tetragonal titanium aluminide (001)/rhombohedral indium monoselenide (0001), coincidence cell 2 | r²SCAN+rVV10 | shortest distance across 2.49 Å | interface dipole -0.431 eV
cubic LaZn(110)/orthorhombic Sr3SiO(100) | r²SCAN+rVV10 | shortest distance across 3.12 Å | interface dipole 1.08 eV
Fm-3m Ag(111) on P-31m BaSb2O6(10-11) | r²SCAN+rVV10 | shortest distance across 2.22 Å | interface dipole -0.566 eV
cubic nickel monoaluminide (110)/hafnium oxide (110) (Pca21) | r²SCAN+rVV10 | shortest distance across 1.81 Å | interface dipole 1.62 eV
rhombohedral Bi3Se4(0001)/cubic boron nitride (110) | r²SCAN+rVV10 | shortest distance across 3.23 Å | interface dipole 0.0456 eV
cubic HfRu(110)/gallium selenide (0001) (P-6m2) | r²SCAN+rVV10 | shortest distance across 2.45 Å | interface dipole 0.248 eV
Pnma BaH2(001) on Fd-3m Ge(100), fit 3 | r²SCAN+rVV10 | shortest distance across 1.62 Å | interface dipole -2.20 eV
P6/mmm VB2(10-11) on R-3c AlF3(11-20) | r²SCAN+rVV10 | shortest distance across 2.17 Å | interface dipole -1.08 eV
rhombohedral PtCoO2(01-12)/orthorhombic indium monosulfide (101) | r²SCAN+rVV10 | shortest distance across 2.37 Å | interface dipole 0.528 eV
Pm-3n Nb3Sn(100) on Pnna GeAsSe(001) | r²SCAN+rVV10 | shortest distance across 2.52 Å | interface dipole -1.81 eV
P63/mmc La(0001) on Pnma CaH2(011) | r²SCAN+rVV10 | shortest distance across 2.34 Å | interface dipole 0.836 eV
Fm-3m Ag(110) on Ia-3 Sc2O3(110) | r²SCAN+rVV10 | shortest distance across 2.40 Å | interface dipole 1.11 eV